Calculated properties

crystal & space group & case & functional & E(0/−) - E$_{VBM}$ [eV] & E$_{CBM}$ - E(0/−) [eV] \\
\hline
ZnWN2 & P63/mmc & Li on Zn's site & DD-RSH-CAM & 0.01 & 0.83 \\